First-principles data

Within ωB97M-V/SMD//B3LYP-D4 with no outer waters, the monoanion [WCl₆]⁻ in water solution (S = 1/2 state in an octahedral environment) (remark: a structure keeps a stray imaginary mode) is found to have a minimum tungsten–chlorine Wiberg bond index of 0.78 and a maximum W–Cl Wiberg bond index of 0.80.